Computed values

Formula & Symmetry & Theory & TCW [K] \\
\hline
Co2MnO6 & Cmce & r2SCAN+U+rVV10 & 24 \\